DFT results

DFT (PBEsol) run on CdSiNSb (space group P3m1), (11-20) surface plane, 3.9 Å thick film finished: electron affinity (EA) = 3.31 eV
r2SCAN+D3(BJ) run on ordered In₀.₅Ga₀.₅S (space group P3m1), 2D sheet, thickness 1 layer (remark: doubtful) finished: electron affinity (EA) = 4.01 eV
DFT-LDA run on dititanium carbide (space group Fd-3m), (001) surface plane, 8.6 Å thick film finished: electron work function = 3.96 eV
r2SCAN+D3(BJ)-ATM run on NbMoW2Te8 (space group Pm) (remark: doubtful: it includes the strain energy of another functional's geometry) finished: E_f = -0.24 eV atom⁻¹
DFT-LDA run on α-elemental tin (space group Fd-3m) finished: bulk elastic modulus = 46 GPa [measured: bulk modulus = 42.6 GPa (α (diamond cubic))]
DFT (PBE) run on Sn₂Cu₂AgAu₃ (space group Pm) finished: E_f = -0.04 eV atom⁻¹
DFT-LDA run on Td-tungsten(IV) telluride finished: DOS near EF (about ±0.4 eV) = 0.269 states/eV per atom
DFT (PBE) run on hafnium(IV) carbide (space group I4/mmm), +1% biaxial strain in the (001) plane finished: DOS near EF (about ±0.4 eV) = 0.148 states/eV per atom